Computed values

1. product complex of the gas-phase reaction Zr(N(CH3)2)4 + C6H5OH → Zr(OC6H5)(N(CH3)2)3 + HN(CH3)2, singlet; second reactant: a molecular model of a phenolic hydroxyl; surface modeled: an oxidised carbon mask, or a resist: ωB97X-D3(BJ) Zr-N distance (bond that the reaction breaks) 2.51 Å, Zr-N Mayer bond order (bond that the reaction breaks) 0.27, H-O distance (bond that the reaction breaks) 2.80 Å, H-O Mayer bond order (bond that the reaction breaks) 0.00, Zr-O distance (bond that the reaction forms) 2.02 Å, Zr-O Mayer bond order (bond that the reaction forms) 0.75
2. Si-H bond breaking of SiH2(CH3)-H, modeling H-rich SiC or SiCO, by OH⁻ in aqueous medium, 3 additional explicit water molecules, 1 M etchant, associative mechanism: LC-ωPBE-D3(BJ)/SMD//B3LYP-D4 (remark: this method missed its lab check) Gibbs energy of the reactant complex relative to the separated reactants (25 °C) 28.2 kJ/mol, Gibbs energy of the first transition state relative to the separated reactants (Si-O forms, 25 °C) 62.5 kJ/mol, Gibbs energy of the first intermediate relative to the separated reactants (adduct, 25 °C) 56.7 kJ/mol, Gibbs energy of the second transition state relative to the separated reactants (Si-H breaks, 25 °C) 71.6 kJ/mol, Gibbs energy of the second intermediate relative to the separated reactants (with the bond broken and a new group on the center, 25 °C) 46.5 kJ/mol, Gibbs energy of the third transition state relative to the separated reactants (H transfer, 25 °C) 46.5 kJ/mol
3. Al,P co-doped antipolar orthorhombic Pbca HfO2 with 6.25% Al and 6.25% P on the cation sites, relaxed lattice parameters and positions (zero stress), one Hf28Al2P2O64 SQS, no configurational averaging: r2SCAN meta-GGA (remark: not checked against measurements) energy relative to the monoclinic phase 105.9 meV per formula unit
4. hydrogen interstitial (H_i) in the vicinity of the interface between HfO2/SiO2 and Si0.75Ge0.25(001) coherently strained to silicon, a-SiO2 region, 1.4 Å from interface 1 (top face of Si0.75Ge0.25(001) facing SiO2), 2×Si at q = +1, 1×Si at q = -1: HISS (remark: one site in one model; shallow levels aren't counted; its rebonding leaves an atom further out short of a bond; its depth differs with its charge) stable charge with the Fermi level at the VBM of Si0.75Ge0.25 1 e, stable charge with the Fermi level at the CBM of Si0.75Ge0.25 -1 e
5. amorphous 10:1:1 indium-gallium-zinc oxide, In atom (with a share of the trapped electrons; neighbours O at 2.05, 2.21, 2.36 and 2.43 Å; nearest metal Ga at 2.70 Å; 1.79 Å from the defect) at an O vacancy holding one H (charge -1; as H on metal; the missing O was bonded to 3 In and 1 Ga; nearest metals In at 1.8 Å, Ga at 1.9 Å, In at 2.4 Å, In at 2.8 Å and In at 3.4 Å): HSE06 on r²SCAN geometries (remark: such values missed their lab check, which had only other elements; a learned potential made the glass; it may ionize in a larger cell; metals trap two of the electrons, and in HSE06 such forms are almost never as stable as charge +1; the sign means little, as η is near 1) quadrupole coupling C_Q of ¹¹⁵In -350 MHz, field-gradient asymmetry η 0.87
6. Si–N bond scission by aqueous HF/HCl in the SiN_x model cluster Si(OH)F2-NHSiH3, 3 more waters included explicitly, 1 mol dm⁻³ etchant with its components already associated, proceeds associatively: PBE0-D3(BJ)/SMD//B3LYP-D4 (remark: this method missed its lab check) Gibbs energy of the reactant complex relative to the separated reactants (25 °C) 16.6 kJ/mol, Gibbs energy of the first transition state relative to the separated reactants (Si-F forms and H transfer, 25 °C) 47.5 kJ/mol, Gibbs energy of the intermediate relative to the separated reactants (adduct, 25 °C) -18.6 kJ/mol, Gibbs energy of the product complex relative to the separated reactants (25 °C) -44.8 kJ/mol
7. bare Ag(111), etch step CHF3(g) → CHF2 (on 1 Ag) + F (on 3 Ag) (CHF3 breaking its C-F bond), 1.15 nm² cell: rev-vdW-DF2//r²SCAN+rVV10 (remark: not checked against measurements) activation barrier (from the adsorbed state) 1.93 eV, transition-state energy (relative to the separated reactants) 1.79 eV, reverse barrier 0.81 eV, overall barrier (largest rise from any state to a later one) 1.93 eV
8. zinc-blende InAs (F-43m), Pb on In's site, charge +1, no free-carrier scattering, 1e20 defects/cm³: r²SCAN + T-matrix and Boltzmann transport (remark: this method missed its lab check on dopants that give free carriers; the host's gap nearly or wholly closes in this functional) lattice thermal conductivity at 300 K (with only the defect's mass change) 16.8 W/(m K)